Simulation summary

monoclinic Au2Sr3As4 (#12) by HSE06 hybrid DFT -> calculated band-gap energy 0.0 eV
monoclinic PaIn2NaSe4 (#10) by HSE06 hybrid DFT -> calculated band-gap energy 0.8 eV